DFT results

## Ba2ScRuO6 (Fm-3m), neutral Sc interstitial, 30-atom cell
r2SCANh results
remark: not the ground state; doubtful
calculated maximum gap around the Fermi energy: 0.639 eV

## monoclinic Rb2SiS3 (#12)
DD-RSH-CAM results
calculated maximum gap around the Fermi energy: 5.345 eV
calculated electronic gap between occupied and empty levels: 5.345 eV

## rhombohedral strontium titanate (#167), neutral O vacancy (V_O), cell size N_atoms = 40
hybrid DFT (HSE06) results
calculated maximum gap around the Fermi energy: 2.063 eV
calculated electronic gap between occupied and empty levels: 0.000 eV
maximum local spin moment: 0.163 μ_B
experiment: undoped SrTiO3 (Pm-3m): band gap 3.2 eV (bulk)

## triclinic Ca2Mn2O2SSe (#1), neutral Mn vacancy (V_Mn) (9-fold site), cell size N_atoms = 32
LC-ωPBE results
remark: doubtful
calculated maximum gap around the Fermi energy: 6.117 eV

## tetragonal La2NbO5 (#87)
EV93 results
calculated maximum gap around the Fermi energy: 1.924 eV
calculated electronic gap between occupied and empty levels: 1.924 eV

## tetragonal phosphonium bromide (#129), neutral H vacancy (V_H), cell size N_atoms = 48
HSE06+D3(BJ) results
calculated maximum gap around the Fermi energy: 3.060 eV
calculated electronic gap between occupied and empty levels: 1.839 eV
cell spin magnetic moment: 1 μ_B
maximum local spin moment: 0.319 μ_B

## triclinic ordered GaAs0.5Sb0.5 (#1), neutral Sb vacancy (V_Sb) (site 1 of 2), cell size N_atoms = 32
DFT (r2SCAN) results
calculated maximum gap around the Fermi energy: 0.439 eV
calculated electronic gap between occupied and empty levels: 0.000 eV
experiment: undoped GaAs0.5Sb0.5 (alloy, F-43m): band gap 0.81 eV

## trigonal lithium hexafluorohafnate (#162), neutral N interstitial defect (N_i), cell size N_atoms = 27
hybrid DFT (HSE06) results
calculated maximum gap around the Fermi energy: 4.170 eV
calculated electronic gap between occupied and empty levels: 4.170 eV